{"compound": "amorphous InGaZnO4 of low density (5.53 g/cm³)", "system": "Ga atom (bonded to 4 O; 3.50 Å from the defect) at an O vacancy holding one H (charge -1; as H on metal; the missing O was bonded to 1 Ga and 2 Zn; nearest metals Zn at 1.8 Å, Zn at 2.5 Å, Ga at 2.7 Å, Zn at 3.4 Å and Ga at 3.8 Å)", "method": "LAK on r2SCAN geometries", "remark": "such values missed their lab check; a learned potential made the glass; metals trap two of the electrons, and in HSE06 such forms are almost never as stable as charge +1", "⁷¹Ga quadrupolar coupling constant C_Q [MHz]": -12.4}